Computed values

r2SCAN meta-GGA run on Ba2Ga3Al6 (P-62m) finished: absorption cross section per particle volume (C_abs/V) for a small sphere immersed in water, 400 to 700 nm = 9.5 μm²/μm³, absorption cross section per particle volume (C_abs/V) for a small sphere immersed in water, 700 to 1350 nm = 4.0 μm²/μm³
r2SCAN meta-GGA run on TiPt6Zn (P4/mmm) finished: absorption cross section per particle volume (C_abs/V) for a small sphere immersed in water, 400 to 700 nm = 7.9 μm²/μm³, absorption cross section per particle volume (C_abs/V) for a small sphere immersed in water, 700 to 1350 nm = 3.1 μm²/μm³
r2SCAN meta-GGA run on Hf2Ta3Ru (P63/mmc) finished: absorption cross section per particle volume (C_abs/V) for a small sphere immersed in water, 400 to 700 nm = 14 μm²/μm³, absorption cross section per particle volume (C_abs/V) for a small sphere immersed in water, 700 to 1350 nm = 3.3 μm²/μm³
r2SCAN meta-GGA run on Zr3PdPt2Zn3 (P-62m) finished: absorption cross section per particle volume (C_abs/V) for a small sphere immersed in water, 400 to 700 nm = 15 μm²/μm³, absorption cross section per particle volume (C_abs/V) for a small sphere immersed in water, 700 to 1350 nm = 5.8 μm²/μm³
r2SCAN meta-GGA run on Hf2BiAs (P6_3/mmc) finished: absorption cross section per particle volume (C_abs/V) for a small sphere immersed in water, 400 to 700 nm = 11 μm²/μm³, absorption cross section per particle volume (C_abs/V) for a small sphere immersed in water, 700 to 1350 nm = 6.0 μm²/μm³
r2SCAN meta-GGA run on YSn2Ge (P4/mmm) finished: absorption cross section per particle volume (C_abs/V) for a small sphere immersed in water, 400 to 700 nm = 11 μm²/μm³, absorption cross section per particle volume (C_abs/V) for a small sphere immersed in water, 700 to 1350 nm = 2.6 μm²/μm³
r2SCAN meta-GGA run on Mn3Ir (P4/mmm) finished: absorption cross section per particle volume (C_abs/V) for a small sphere immersed in water, 400 to 700 nm = 11 μm²/μm³, absorption cross section per particle volume (C_abs/V) for a small sphere immersed in water, 700 to 1350 nm = 3.3 μm²/μm³
r2SCAN meta-GGA run on La2IrZnC (P4/mmm) finished: absorption cross section per particle volume (C_abs/V) for a small sphere immersed in water, 400 to 700 nm = 25 μm²/μm³, absorption cross section per particle volume (C_abs/V) for a small sphere immersed in water, 700 to 1350 nm = 6.3 μm²/μm³
r2SCAN meta-GGA run on Ti6SiAs2 (P-62m) finished: absorption cross section per particle volume (C_abs/V) for a small sphere immersed in water, 400 to 700 nm = 17 μm²/μm³, absorption cross section per particle volume (C_abs/V) for a small sphere immersed in water, 700 to 1350 nm = 3.4 μm²/μm³
r2SCAN meta-GGA run on LaIr3P (I4mm) finished: absorption cross section per particle volume (C_abs/V) for a small sphere immersed in water, 400 to 700 nm = 13 μm²/μm³, absorption cross section per particle volume (C_abs/V) for a small sphere immersed in water, 700 to 1350 nm = 3.5 μm²/μm³
r2SCAN meta-GGA run on Y5PtS4 (I4/mmm) finished: absorption cross section per particle volume (C_abs/V) for a small sphere immersed in water, 400 to 700 nm = 37 μm²/μm³, absorption cross section per particle volume (C_abs/V) for a small sphere immersed in water, 700 to 1350 nm = 8.6 μm²/μm³
r2SCAN meta-GGA run on Y4N3S (R-3m) finished: absorption cross section per particle volume (C_abs/V) for a small sphere immersed in water, 400 to 700 nm = 3.6 μm²/μm³, absorption cross section per particle volume (C_abs/V) for a small sphere immersed in water, 700 to 1350 nm = 30 μm²/μm³
r2SCAN meta-GGA run on ScIrGa2 (Cmcm) finished: absorption cross section per particle volume (C_abs/V) for a small sphere immersed in water, 400 to 700 nm = 17 μm²/μm³, absorption cross section per particle volume (C_abs/V) for a small sphere immersed in water, 700 to 1350 nm = 5.7 μm²/μm³
r2SCAN meta-GGA run on K3Li2AlF9 (P-3m1) finished: absorption cross section per particle volume (C_abs/V) for a small sphere immersed in water, 400 to 700 nm = 0.21 μm²/μm³, absorption cross section per particle volume (C_abs/V) for a small sphere immersed in water, 700 to 1350 nm = 8.6 μm²/μm³
r2SCAN meta-GGA run on La3NiIn11 (P4/mmm) finished: absorption cross section per particle volume (C_abs/V) for a small sphere immersed in water, 400 to 700 nm = 15 μm²/μm³, absorption cross section per particle volume (C_abs/V) for a small sphere immersed in water, 700 to 1350 nm = 3.7 μm²/μm³
r2SCAN meta-GGA run on Ni2PdSi2 (C2/m) finished: absorption cross section per particle volume (C_abs/V) for a small sphere immersed in water, 400 to 700 nm = 16 μm²/μm³, absorption cross section per particle volume (C_abs/V) for a small sphere immersed in water, 700 to 1350 nm = 5.6 μm²/μm³